cubic ordered In$_{0.25}$Al$_{0.75}$P (space group P$\bar{4}$3m), Fe$_\text{In}$ defect, chemically ordered alloy by DD-RSH-CAM (remark: less sure for a partly filled d or f shell; this method missed its lab check) => charge-state transition level (0/-1) referenced to the VBM 1.16 eV, charge-state transition level (0/-1) under the CBM 1.39 eV
diamond cubic elemental silicon, In$_\text{Si}$-Au$_\text{Si}$ associate, lowest-energy configuration for each charge state by HSE06 (remark: the spin is unsure) => hydrostatic strain-induced shift in formation energy for charge state q = 0 at ΔV/V = -1.5% 136 meV, hydrostatic strain-induced shift in formation energy for charge state q = 0 at ΔV/V = +1.5% -134 meV, strain-induced change in formation energy of the defect in charge state 0, most favourable orientation, (001) biaxial strain of -2% 181 meV, strain-induced change in formation energy of the defect in charge state 0, most favourable orientation, (001) biaxial strain of +2% -264 meV, change in defect formation energy at -1% strain under uniaxial stress along [110] for charge state 0, most favorable orientation 6 meV, change in defect formation energy at +1% strain under uniaxial stress along [110] for charge state 0, most favorable orientation -93 meV
monoclinic zirconium oxide (space group P2$_1$/c), Sr$_\text{Zr}$ defect, overall spin moment 0 μB when the defect charge is 0, 1 μB when it is -1, metastable arrangement when it is -1 by HSE06 (remark: one charge is never the lowest (negative U)) => ΔQ in the one-dimensional configuration coordinate diagram (0/-1) 7.18 amu^½ Å, largest shift in atomic position between the relaxed 0 and -1 charge states 1.37 Å
bilayer WSSe along the AbA BcB → AbA CaC sliding path (bottom layer Se-W-S, top layer S-W-Se, read upward), ε$_{biaxial}$ = +2%, registry given bottom first, anions in caps by LDA (remark: not checked against measurements) => shear DW energy (FK model) 1.061 eV/nm, formation energy of a tensile domain wall within the FK model 1.673 eV/nm, tensile domain wall width (Frenkel-Kontorova model) 5.57 nm
β-Si$_3$N$_4$(10$\bar{1}$0) with NH$_2$ and NH coverages of 4.5 and 4.5 nm⁻², band of the antisymmetric C-H stretch of CH3 bonded to N (the highest in wavenumber of 3 such; 5 modes per cell) at the reacting site after the step N-H* + Hf(NMe2)4 → N-Hf(NMe2)3* + HNMe2, lateral cell size 1.3 nm² by r²SCAN+rVV10 (remark: such values missed their lab check in r2SCAN+rVV10; the product may have lower forms) => ω$_{harm}$ (intensity-weighted mean) 3049 cm^-1, Morse-estimated fundamental ν$_{01}$ 2915 cm^-1, harmonic frequency with H replaced by D 2254 cm^-1
bare wurtzite ZnO(10-10), ordered monolayer of the alcohol C4H10O (R-OH → RO* + H*, R = butyl, H* on a surface anion), 4.47 molecules per nm², 3 per cell by optB88-vdW on rev-vdW-DF2 geometries (remark: this kind of calculation missed its lab check; such changes were mostly too negative; protons moved, so the layer isn't quite the equation's product) => work function shift relative to the uncoated surface, from the vacuum potential step in the absence of band bending -1.23 eV
4H-carborundum, V$_\text{C}$-Ti$_\text{Si}$ associate, lowest-energy configuration for each charge state by HSE06 (remark: not checked against measurements) => relaxation volume ΔV$_{rel}$ of the +2 charge state, Fermi energy at the valence band edge 1.4 Å3, relaxation volume in charge state +2 with the Fermi level at the conduction band minimum 2.2 Å3, gradient of formation energy against tensile biaxial strain, (001) plane, charge +2, p-type limit (E$_F$ at VBM) -156 meV/%, minimum ∂E$_{form}$/∂ε over orientations, uniaxial tension along [100] with lateral relaxation, charge state +2, Fermi level at E$_v$ -81 meV/%, max. dE_f/dε over orientations (uniaxial stress ∥ [100], tensile ε > 0, q = +2, E$_F$ = E$_{VBM}$) -23 meV/%
amorphous ZrF$_4$ (a-ZrF$_4$), reaction ZrBr3* + F* + HBr(g) → ZrBr4* + HF(g) at a top Zr atom (originally bonded to 6 F), lateral cell area of 1.39 nm² by RPBE//r²SCAN+rVV10 (remark: not checked against measurements; a state may be metastable; one site of one small amorphous model) => reaction energy for uptake of the ligand 1.72 eV
otherwise clean AlN(10$\bar{1}$0) surface, reaction NH2* + H* → NH* + H2(g) (elimination from an adsorbed fragment; the group's H leaves with the other site's H) at two bonded surface atoms (Al-NH2 and N-H), 1.23 nm² slab cell by r²SCAN+rVV10 (remark: a structure isn't fully relaxed; the surface rearranged as it relaxed) => ZPE(TS) − ZPE(initial state of the path) -0.30 eV
H transport along the (10$\bar{1}$1)/[1$\bar{2}$10] symmetric tilt grain boundary in hexagonal close-packed Ti by PBEsol (remark: the same calculation in r2SCAN missed its lab check) => segregation energy relative to the most stable site in bulk Ti (negative = favourable) -0.09 eV
α-cristobalite SiO2(101) with 4.9 single silanols per nm², band of the rock of CH3 bonded to Si (the 3rd highest in wavenumber of 3 such; one mode per cell) at the reacting site before the step O-SiMe3* + InMe3 → O-InMe2* + SiMe4 (earlier: SiMe3(NMe2) binds at O-H and loses NMe2 as HNMe2), 1.6 nm² cell by PBEsol (remark: not checked against measurements; less sure, as it couples to atoms that were held) => out-of-plane IR intensity per cell 0.2 km/mol
chlorine-terminated Ge(001)-2×1 surface, neutral N atom on Ge's site, 1.28 nm² slab cell by HSE06-D3(BJ)//r²SCAN+rVV10 (remark: r2SCAN+rVV10 missed its lab check) => surface-layer segregation energy, referenced to the ninth layer, negative if favourable 0.81 eV, E$_{seg}$(9→3), site below a dimer row, negative = favourable -0.57 eV, E$_{seg}$, 9th → 4th layer, under a dimer row (negative if favorable) -0.40 eV, layer-9-to-layer-6 segregation energy, negative values favour segregation -0.04 eV, surface segregation energy from atomic layer 9 to atomic layer 1 (top layer = 1), with the site's Cl displaced to the gas as ½ Cl$_2$, negative if favourable 0.04 eV
vapor-phase ligand metathesis of CuI with Al(CH$_3$)$_2$Cl giving CuCl and Al(CH$_3$)$_2$I by r²SCAN-D4//ωB97X-D3(BJ) (remark: not checked against measurements) => enthalpy of reaction at 298 K 56.0 kJ/mol
oxygen interstitial close to the amorphous HfO$_2$/amorphous Al$_2$O$_3$ interface, z = 5.5 Å into a-Al$_2$O$_3$ (z = 0 at interface 1), bonding neighbors: q = +1, 1 Al + 1 O, and q = -2, 3 Al by HISS (remark: one site in one model; the same calculation in HSE06 missed its lab check) => (+1/0) charge transition level above the VBM of amorphous HfO$_2$ 1.52 eV
am-Ga$_2$O$_3$, O atom (bonded to 4 Ga; 2.84 Å from the defect) at interstitial H (charge +1; as a hydroxyl; nearest metals Ga at 2.5 Å, Ga at 2.5 Å, Ga at 2.7 Å, Ga at 2.9 Å and Ga at 3.1 Å) by r2SCAN (remark: not checked against measurements; a learned potential made the glass; without the cell's charged background, about 0.2 eV higher per unit of positive charge; with the core hole its sign may differ) => initial-state O 1s core-level binding energy shift relative to the O average in the defect-free film 0.18 eV, O 1s binding energy shift in the initial-state approximation, relative to the same atom without the defect 0.77 eV
a 4-atom Ti cluster on monolayer WS2, lowest form found, unreacted with the surface by r²SCAN+rVV10 (remark: this method missed its lab check; the intact adatom is only metastable; rests on an intact structure that is metastable against reacting with the surface) => binding energy of one atom to the rest of the adsorbed cluster, relative to an isolated adatom (positive if bound) 1.11 eV